Simulation summary

* double perovskite strontium magnesium tungstate (I4/m), (100) face, 11.1 Å thick: DFT (PBEsol) electron affinity 3.59 eV
* Cs2PtC2 (P-3m1), (11-20) face, 8.6 Å thick: PBE0@PBE electron affinity 1.14 eV